Simulation summary

Q: What does HSE06+rVV10 on r2SCAN+rVV10 geometries give for one Rh adatom on free-standing 1L 1H-MoS2 with one substitutional Nb (Nb_Mo) (remark: not checked against measurements; assumes that the spin changes freely)?
A: The barrier to pass through the sheet from where it lands is 4.00 eV.

Task: estimate the r2SCAN+rVV10 result for an isolated Ir adatom on Rh(111) under 1.5% biaxial tensile strain (remark: not checked against measurements; functionals disagree on its spin; the slab's magnetism may be an artefact).
Answer: hopping diffusion barrier in the easiest direction 0.228 eV

Q: What does r2SCAN+rVV10 give for an inhibitor layer of benzaldehyde (bound by benzaldehyde → benzaldehyde*) on amorphous HfO2 with 6.7 OH per 100 Å² of surface (simulation cell cross-section 1.19 nm²) (remark: this method missed its lab check on layers' densities and losses; one more molecule would fit; one patch of a glass that a learned potential made; this layer may not form)?
A: The reaction energy per added molecule (from 0 to 0.8 per nm²) is -1.38 eV and the reaction energy per added molecule (from 0.8 to 1.7 per nm²) is -0.77 eV.

Q: What does r2SCAN on r2SCAN+rVV10 geometries give for reacted HCOOH (split into CHO2 (on Si) and H (on Si)) on bare Si(100) p(2×2) surface with tilted dimers (surface concentration Γ = 0.85 nm⁻²) (remark: other products may be lower)?
A: The shift of the vacuum level by the adsorbate (relative to the adsorbate-free surface) is -0.20 eV.

Task: estimate the r2SCAN with semicore states result for an O atom (bonded to 1 In and 2 Ga at 1.84 to 2.16 Å) in amorphous 5:1:3 indium-gallium-zinc oxide (defect-free, melt-quenched sample 1) (remark: such values missed their lab check; a learned potential made the glass).
Answer: quadrupole coupling C_Q of ¹⁷O 5.38 MHz

Task: estimate the HSE06 ΔSCF on r2SCAN geometries result for a Ga atom (neighbours O at 1.81, 1.81, 1.89 and 1.89 Å; nearest metal Ga at 3.05 Å) in amorphous InGaZnO4 with a low mass density of 4.75 g cm⁻³ (defect-free, melt-quenched sample 8) (remark: not checked against measurements; a learned potential made the glass).
Answer: core-level Ga 2p binding-energy shift (relative to its element's mean in the defect-free film) -0.05 eV

Task: estimate the ωB97X-D3(BJ) result for the reactant complex of the gas-phase reaction Mo(MeCp)(CO)2(NO) + Si(OH)(NH2)3 → Mo(OSi(NH2)3)(CO)2(NO) + MeCpH (singlet; second reactant: a molecular model of a silanol on nitride; surface modeled: silicon nitride; MeCpH: 1-methylcyclopentadiene).
Answer: H-C distance (bond that the reaction forms) 2.71 Å and H-C Mayer bond order (bond that the reaction forms) 0.00

Q: What does r2SCAN+rVV10 give for a regular Hf-O bond near the interface of HfO2 on Si(001) (1.7 Å into the amorphous HfO2 from interface 1, the upper (001) face of Si against HfO2, total charge 0, reaction: among the atoms of Hf-O + H2, a step that breaks Si-O and H-H and forms Si-H, O-Hf and O-H) (remark: one path at one site in one model; a more direct path may be much lower; an end point may not be fully relaxed; more than one step, with one saddle converged; not checked against measurements)?
A: The energy of the transition state relative to the neutral site alone and H2 in the gas is 2.48 eV.

Q: What does HSE06 give for a F–F defect pair (F_O–F_i) in bixbyite In2O3 (ground-state configuration in each charge state) (remark: not checked against measurements)?
A: The change in formation energy at a hydrostatic volume change of -1.5% (charge 0) is 122 meV, the change in formation energy at a hydrostatic volume change of +1.5% (charge 0) is -118 meV, the change in formation energy at -2% biaxial strain in the (001) plane in the most favourable orientation (charge 0) is 151 meV, the change in formation energy at +2% biaxial strain in the (001) plane in the most favourable orientation (charge 0) is -193 meV, the change in formation energy at -1% strain under uniaxial stress along [110] in the most favourable orientation (charge 0) is -3 meV and the change in formation energy at +1% strain under uniaxial stress along [110] in the most favourable orientation (charge 0) is -59 meV.

Q: What does scalar-relativistic Hartree-Fock give for the Fe–Rb pair (neutral atoms, isolated) (lowest-energy state found, zero impact parameter, as a function of c.m. collision energy) (remark: not checked against measurements)?
A: The distance of closest approach (at 3000 eV) is 0.400 Å.

Q: What does r2SCAN+rVV10 give for CoCp2 adsorbed on bare α-quartz SiO2(0001), closed by siloxane bridges (not dissociated, surface concentration 0.70E14 cm-2)?
A: The shortest nonbonded distance from adsorbate H to surface O is 2.61 Å, the largest change in Co-C bond length on adsorption is 0.073 Å and the largest change in C-C bond length on adsorption is 0.037 Å.

Q: What does RPBE//rev-vdW-DF2 give for the reaction SiH3Cl* → SiH3* + Cl* on Si-terminated C54-TiSi2(111)?
A: The energy of the transition state relative to the gas-phase reactant is 0.63 eV.

Task: estimate the r2SCAN-D4/SMD//B3LYP-D4 with 12 explicit outer waters result for the aqueous half-reaction [Co(NH3)6]³⁺ + e⁻ ⇌ [Co(NH3)6]²⁺ (remark: the method's mean absolute error on like measurements is 0.30 V; a structure keeps a stray imaginary mode).
Answer: standard reduction potential vs SHE -0.47 V

Q: What does HSE06 ΔSCF on r2SCAN geometries give for the O atom (of those within 4 Å) whose 1s level changes most at an O vacancy (charge +2) in amorphous In-Ga-Zn oxide (In:Ga:Zn = 2:1:1) (remark: not checked against measurements; a learned potential made the glass; some sites aren't minima in HSE06; some sites include a lasting rearrangement of the glass)?
A: The scatter (1σ) of the core-level O 1s binding-energy shift (over 26 sites) is 0.42 eV.

Q: What does HSE06//r2SCAN+rVV10 give for a single Ir atom on pristine α-Al2O3(0001) (remark: the same calculation in r2SCAN+rVV10 missed its lab check on barriers; assumes that the spin changes freely along the path)?
A: The hopping diffusion barrier in the easiest direction is 0.367 eV.

Q: What does r2SCAN+rVV10 give for a wurtzite Al0.75Sc0.25N(0001) film sandwiched between two Cu(111) electrodes under short-circuit boundary conditions (8-cation-plane alloy film, zigzag-chain minority-cation order, Cu (fcc) strained to match, abrupt contacts, single-domain state, planes indexed from the contact P points away from) (remark: not checked against measurements)?
A: The out-of-plane polar cation-anion offset in cation plane 1 is 0.55 Å, the out-of-plane polar cation-anion offset in cation plane 2 is 0.55 Å, the out-of-plane polar cation-anion offset in cation plane 3 is 0.55 Å, the out-of-plane polar cation-anion offset in cation plane 4 is 0.55 Å, the out-of-plane polar cation-anion offset in cation plane 5 is 0.55 Å and the out-of-plane polar cation-anion offset in cation plane 6 is 0.55 Å.